First-principles data

Crystal, Symmetry, Case, Method, Remark, Result
F4 Fe1 Mg1, Cmmm, -, DFT (r2SCAN), -, energy of formation -3.08 eV per atom
Hf2 N1 P1, R3̄m, "C substitutional on N, doped with 25% carbon", DFT (PBE), -, lattice constant a 3.408 Å; lattice constant c 17.67 Å; mean distance from the doped site to its 6 nearest neighbours 2.300 Å; change in volume per atom 0.780 %
SiC (silicon carbide), P3m1, "B substitutional on C (site 5 of 5), on 1 of 20 sublattice sites", DFT (PBE), -, lattice constant a 3.101 Å; lattice constant c 12.74 Å; mean distance from the doped site to its 4 nearest neighbours 1.956 Å; change in volume per atom 1.096 %
TaS (tantalum monosulfide), P6̄m2, "(112̄0) slab, 8.2 Å thick", BLYP, doubtful: it includes the strain energy of another functional's geometry, surface energy 0.73 J/m²
Bi2 Ge1 Sb2 Sn1 Te8, C2/m, -, DFT (PBEsol), doubtful: it includes the strain energy of another functional's geometry, energy of formation -0.16 eV per atom
As1 Bi1 S6 Sb2, Cm, -, PET-OMat-S+D3(BJ) (machine-learned potential), -, bulk modulus 24 GPa
Cd1 S2 Zn1, R3m, "neutral vacant S site (next to 1 Cd and 3 Zn), calculated in a cell of 28 atoms", DFT (PBEsol), -, mean outward shift of the defect site's first shell of neighbours -0.123 Å; largest shift of a host atom 1.058 Å
fluorite-type cobalt disilicide, Fm3̄m, "(111) slab, 9.2 Å thick", DFT (PBE), -, density of states within about 0.2 eV of the Fermi level 0.673 states/eV per atom